monoclinic HfO2 (space group P21/c), cadmium atom occupying a hafnium lattice site (CdHf), net spin 2 μB at charge +2 and 1 μB at charge +1
functional: r2SCAN
remark: the same atoms are lower as another defect; one charge would lose its carrier to a band; depends on the cell's size; such values missed their lab check
reorganization energy in charge state +2, from the optimized geometry of charge state +1: 0.31 eV
Huang–Rhys factor in charge state +2, starting from the geometry of charge state +1: 4.6
effective vibrational quantum ħΩ at charge +2 along the generalized coordinate Q between charge states +2 and +1: 24 meV
reorganization energy in charge state +1, from the optimized geometry of charge state +2: 0.33 eV
Huang–Rhys factor in charge state +1, starting from the geometry of charge state +2: 4.9
effective vibrational quantum ħΩ at charge +1 along the generalized coordinate Q between charge states +2 and +1: 29 meV